Simulation summary

[r²SCAN] ZnSr2GeS5 in Pbca: ΔEf = -1.5 eV per atom
[r2SCAN+U] FeMoF6 (iron molybdenum fluoride) in R-3: density = 4.17 g/cm3, E_compound − E_competing phases = -7 meV per atom